substitutional Bi on the S site in freestanding 2H-MoS$_{2}$ monolayer; hybrid DFT (HSE06) (remark: a lower bound, as the guest's own compounds aren't counted; not checked against measurements); formation energy when neutral (Mo-rich, with Bi from solid Bi) 1.13 eV; formation energy when neutral (S-rich, with Bi from solid Bi) 2.59 eV